With PBE0-D3(BJ)/SMD//B3LYP-D4 with 12 explicit outer waters, we obtain for the aqueous-phase ligand exchange between [MoO(OH)3(H2O)] and NH2OH yielding [MoO(NH2OH)(OH)3] + H2O (ligand, in any protonation state: hydroxylamine) (remark: not checked against measurements, and ωB97M-V/SMD's mean absolute error on binding constants is 1.8 log units) a common logarithm of the reaction equilibrium constant at 25 °C of 3.7. With ωB97M-V/SMD//B3LYP-D4 with no outer waters, we obtain for the aqueous equilibrium [TaO(OH)3(H2O)2] + C3H7NO3 ⇌ [Ta(C3H6NO3)(OH)4] + 2 H2O (ligand, in any protonation state: L-serinate) (remark: not checked against measurements, and ωB97M-V/SMD's mean absolute error on binding constants is 8.1 log units) a common logarithm of the reaction equilibrium constant at 25 °C of 7.7 and a standard-state reaction Gibbs free energy (25 °C) of -44.0 kJ/mol.